Computed values

Si(100)-2×1:H, with a single H on every dimer atom, reaction Mo(MeCp)(CO)2(NO) → Mo(MeCp)(CO)(NO)* + CO (Mo(MeCp)(CO)2(NO) = dicarbonyl(methylcyclopentadienyl)(nitrosyl)molybdenum), 1.18 nm² cell, gas at 10 Pa by transition-state theory on optB88-vdW//r2SCAN+rVV10 (remark: r2SCAN+rVV10 missed its lab check on sticking probabilities) => Arrhenius activation energy of the reaction from the adsorbed state (250 °C) 1.50 eV, log10 of the rate constant of the reaction from the adsorbed state in s⁻¹ (250 °C) -1.7, log10 of the reverse rate constant in s⁻¹ (250 °C) 4.5, log10 of the reaction probability per collision (250 °C) -13.4
otherwise clean Si₀.₅Ge₀.₅(001)-2×1 with its in-plane lattice constant fixed to that of Si (strain −2.0%), reaction BCl2* → BCl* + Cl* (decomposition of an adsorbed fragment; the group's Cl moves to a surface Si atom that is two bonds from its site, and its B atom bonds to a surface Ge atom that is two bonds from its site) at the two atoms of one dimer (Si-BCl2 and Si-Cl), 2.36 nm² cell by r2SCAN+rVV10 (remark: one random arrangement of the alloy) => zero-point correction to the activation barrier (from the start of the path) -0.02 eV
alpha-aluminum(III) oxide in R-3c, rhombohedral, Ge_{Al}-N_{O} pair, charge 0, atom: N with 1 Ge at 1.79 Å and 3 Al at 1.85 to 1.93 Å, part of the defect by r²SCAN => Bader charge of N (ground state) -2.04 e
Si_C near the 4H-SiC(11-20)/SiO₂ interface, 3.7 Å into the 4H-SiC from interface 2, at a site bonded to 4 Si by HSE (remark: one site in one model; includes a wider rearrangement of the stack; not converged with the cell's size; its depth differs with its charge; this method missed its lab check) => transition level above valence band of amorphous SiO2 (+3/+2) 2.97 eV, transition level below conduction band of amorphous SiO2 (+3/+2) 4.50 eV, transition level above valence band of 4H-SiC (+2/0) 1.57 eV, transition level below conduction band of 4H-SiC (+2/0) 1.56 eV, transition level above valence band of amorphous SiO2 (+2/0) 3.70 eV, transition level below conduction band of amorphous SiO2 (+2/0) 3.78 eV